formula  symmetry  system  theory  remark  result
Al(CH3)2Cl/CoAl(110) adsorption system (Al/Co-terminated, 6.6 CH3/nm² preadsorbed)  -  surface cell area 0.91 nm²  rev-vdW-DF2  the layer rearranges into a higher form than its reference, and a lower one may exist; an adsorbed state may be short-lived  net Bader charge on the adsorbate -0.21 e; work function change on adsorption 0.49 eV; highest harmonic wavenumber of the adsorbate 2998 cm-1
θ-Al2O3  C2/m  Si on Al's site next to Si on Al's site, charge +1, spin 1/2, on the Al site with 4 O at a mean 1.77 Å and the Al site with 4 O at a mean 1.77 Å, about Cs symmetry, nucleus: Si with 4 O at 1.67 to 1.73 Å, part of the defect and with the most spin, mean of 2 alike  DD-PBE0 on HSE06 geometries  this charge is never the stable one; the isotropic part lacks core polarization  isotropic ²⁹Si hyperfine coupling a -298 MHz; axial ²⁹Si hyperfine coupling b (A∥ = a + 2b) -26.3 MHz
Ge  -  Sb_Ge–O_i pair, at the measured lattice, charge +1, atom: O with 2 Ge at 1.79 to 1.80 Å, part of the defect  HSE06 ΔSCF on r²SCAN geometries  such values missed their lab check; one k-point can split like atoms by about 0.3 eV  core-level O 1s binding-energy shift (relative to interstitial O at charge 0) 0.33 eV
4H-SiC  -  Ag_Si, 4H polytype, charge -1, spin 1, on the hexagonal site of Si, about C3v symmetry, nucleus: Ag with 4 C at 2.13 to 2.15 Å, part of the defect, 2.14 Å from the atom with the most spin  r²SCAN on HSE06 geometries  transition-metal guests' couplings missed their lab check; the orbital term is left out, and may be large  axial ¹⁰⁷Ag hyperfine coupling b (A∥ = a + 2b) 10.5 MHz
Ru diffusion along the Σ3 (112)[1-10] symmetric tilt grain boundary in fcc Cu  -  -  r²SCAN  this method missed its lab check; may depend on the cell's width  migration barrier of the Ru interstitial or interstitialcy (along [1-10]) 0.94 eV
zinc-blende GaAs  F-43m  Ga on As's site next to Se on As's site, charge -1, atom: Se with 4 Ga at 2.51 to 2.65 Å, part of the defect  HSE06 ΔSCF on r²SCAN geometries  such values missed their lab check, which had only other elements; one k-point can split like atoms by about 0.3 eV  core-level Se 3d binding-energy shift (relative to Se on As's site at charge +1) -0.59 eV
single Cu atom adsorbed on V(110)  -  -  transition-state theory on r²SCAN+rVV10 with PBEsol's prefactor  this method missed its lab check on barriers; the slab's magnetism may be an artefact  rate per path of hopping in the easiest direction (25 °C) 8.2e+08 s⁻¹; rate per path of hopping in the easiest direction (100 °C) 3.8e+09 s⁻¹; rate per path of hopping in the easiest direction (250 °C) 2.1e+10 s⁻¹; rate per path of hopping in the easiest direction (400 °C) 5.5e+10 s⁻¹
the gas-phase ligand exchange NbI5 + BCl3 → NbClI4 + BCl2I  -  -  r²SCAN-D4//ωB97X-D3(BJ)  not checked against measurements  transition-state enthalpy at 298 K (relative to the separated reactants, singlet path, step 2 of 2) 29.1 kJ/mol
Ru at the Σ5 (310)[001] symmetric tilt grain boundary in fcc Ir  -  substituting for Ir, 4.28 solute atoms per nm²  r²SCAN + Landauer transport  this method missed its lab check on pure metals' clean boundaries; may not be converged  specific resistance added to the clean boundary's 0.048 fΩ m²; specific resistance 0.837 fΩ m²; mean electron reflection probability 63.1 %; Landauer conductance per area 0.7539 ×10¹⁵ S/m²
bare p(2×2)-reconstructed Si0.5Ge0.5(100) surface with buckled dimers  -  one impact of a neutral 35 eV Ar atom, normally incident, offset 0.1 Å from the centre of the widest interatomic gap at the top, straight-line path 0.51 Å from one Ge 2.9 Å below the top and 1.52 Å from a second Ge 4.3 Å below the top, Ts = 0 K, depth positive into the host from its highest atom, negative above  r²SCAN molecular dynamics  one trajectory, not a mean  kinetic energy of the projectile (at 1 fs) 35.03 eV; kinetic energy of the projectile (at 6 fs) 34.99 eV; kinetic energy of the projectile (at 11 fs) 34.71 eV; kinetic energy of the projectile (at 16 fs) 33.63 eV; kinetic energy of the projectile (at 21.2 fs) 30.41 eV; kinetic energy of the projectile (at 26.8 fs) 23.24 eV
single Nb adatom on the Rh(111) surface  -  -  r²SCAN+rVV10  this method missed its lab check on barriers; the slab's magnetism may be an artefact  hopping diffusion barrier in the easiest direction 0.388 eV
the reaction Al(MeCp)Cl2* → Al(MeCp)Cl* + Cl* on Al-terminated D023-ZrAl3(110)  -  -  rev-vdW-DF2  this method puts whole depositions too far uphill  reaction energy (each species adsorbed separately) -0.01 eV
bixbyite In2O3  Ia-3  La on In's site, C2-symmetric In site, charge +2, no free-carrier scattering, 1e20 defects/cm³  PBEsol (partly with r²SCAN force constants) + T-matrix and Boltzmann transport  the same calculation in r2SCAN missed its lab check on dopants that give free carriers; the defect's scattering is probably a little low; rough, as an atom is too loosely held to be harmonic  lattice thermal conductivity at 300 K (with only the defect's force-constant change) 7.51 W/(m K)
reaction CoCp2* → Co(Cp)* + (Cp)* on Co/Si-terminated CoSi(100) precovered with 5.1 CH3 per nm²  -  surface cell area 1.56 nm²  r²SCAN+rVV10//rev-vdW-DF2  the same calculation in rev-vdW-DF2 missed its lab check on clean surfaces' barriers; the energy of spin polarization is rev-vdW-DF2's; a lower path may have been missed; DFT didn't follow the whole path; the slab's lower magnetic state isn't used; may be off by tenths of an eV, from the treatment of spin  activation barrier from the adsorbed reactant 2.10 eV
HI_ads on platinum (111)  -  -  rev-vdW-DF2  some starts fell apart, so it may be short-lived  zero-point energy change on adsorption 0.03 eV; net Bader charge on the adsorbate 0.31 e; work function change on adsorption (one adsorbate per 1.29 nm²) -0.71 eV; highest harmonic wavenumber of the adsorbate 2084 cm-1
fluorinated monoclinic HfO2(-111), with 18.3 F per nm²  -  one impact of a neutral 50 eV Ar atom, incident at 75° from the normal, on a line that passes 1.62 Å from F 0.6 Å above the top and 1.93 Å from F 1.8 Å above the top, slab at 0 K, depths below the host's highest atom, negative above it  r²SCAN molecular dynamics  one trajectory, not a mean  gain in potential energy (at 0.8 fs) -0.02 eV; gain in potential energy (at 5 fs) -0.01 eV; gain in potential energy (at 9.2 fs) 0.00 eV; gain in potential energy (at 13.4 fs) -0.02 eV; gain in potential energy (at 17.6 fs) -0.02 eV; gain in potential energy (at 21.7 fs) 0.08 eV
GaN  -  As_N–Fe_Ga pair, charge 0, spin 5/2, about C3v symmetry, nucleus: Ga with 4 N at 1.96 to 1.97 Å, 5.62 Å from the atom with the most spin  PBEsol on HSE06 geometries  -  quadrupole coupling eQVzz/h of ⁶⁹Ga 5.11 MHz; net spin on the atom (in its Voronoi cell) 0.006 electrons
Ni(CH2CHCH2)2 on the Al/Ni-terminated NiAl(110) surface at an initial Ni adatom coverage of 22.4 nm⁻²  -  surface cell area 0.94 nm²  optB88-vdW//rev-vdW-DF2  the same calculation in rev-vdW-DF2 missed its lab check on clean surfaces; the surface itself rearranges; the layer rearranges into a higher form than its reference, and a lower one may exist; an adsorbed state may be short-lived; it binds differently on the clean surface  change in adsorption energy from the clean surface (positive if weaker) -2.48 eV
Zr_Si defect 3.8 Å beneath the Co/Si-terminated (110) surface of CoSi2  -  -  rev-vdW-DF2  -  height of Zr above the clean surface's top atoms -3.66 Å; displacement of Zr from the lattice site 0.14 Å; distance from Zr to the nearest Co 2.42 Å; distance from Zr to the nearest Si 2.75 Å; Bader charge of Zr 1.37 e; largest displacement of a host atom 0.26 Å
Si-Si bond cleavage in Si(SiH3)(OH)2-SiH3 (a cluster model of silicon) by OH⁻ in aqueous solution  -  associative attack at 1 molar etchant, with 6 more water molecules included explicitly  B3LYP-D4/C-PCM  this method missed its lab check  Gibbs energy rise at 25 °C (between the two points that set ωB97M-V's barrier) 63.9 kJ/mol
interfacial diffusion of P along the N-terminated Cu(111)–TiN(111) coincidence boundary  -  4:3 lattice match, 30° rotation, strains of -2.4% and -2.4% in TiN  PBEsol  the same calculation in r2SCAN missed its lab check; an idealized interface  migration barrier of the pair of substitutional P and a vacancy on Cu sites (along [-101]) 1.79 eV; migration barrier of the pair of substitutional P and a vacancy on Cu sites (along [1-21]) 1.79 eV; migration barrier of the P interstitial or interstitialcy (along [-101]) 0.72 eV; migration barrier of the P interstitial or interstitialcy (along [1-21]) 0.72 eV
RhAl  Pm-3m  Os on Al's site  r²SCAN  -  Bader charge of Os -0.18 e; magnetic moment of Os 1.64 μB; relaxation volume 5.4 Å³; shortest Os-Rh distance 2.63 Å; shortest Os-Al distance 2.97 Å
anatase-phase TiO2 in which 1 Zn and 1 W replace Ti atoms in a cell of 16 formula units  -  lowest-energy arrangement found, stress-free, space group Pmm2, ideal anatase cell axes with a ≤ b, single domain at 0 K and fixed strain  PBEsol  the same calculation in r2SCAN+rVV10 missed its lab check  permittivity between fields of ±1 MV/cm (along a) 72.5; polarization induced by 1 MV/cm (along a) 6.33 μC/cm²; energy density stored at 1 MV/cm (along a) 2.94 J/cm³
Hf substituted at the Ti position in non-crystalline TiSi  -  mean value over the sites sampled  RPBE on r²SCAN geometries  not checked against measurements; a learned potential made the glass; sites were chosen for an easy hop of the host's atom  binding energy to a neighbouring Ti vacancy (positive if they attract) 0.13 eV; barrier to hop into a neighbouring Ti vacancy 0.96 eV; activation energy of the vacancy hop relative to Ti's own (barrier difference less binding) -0.04 eV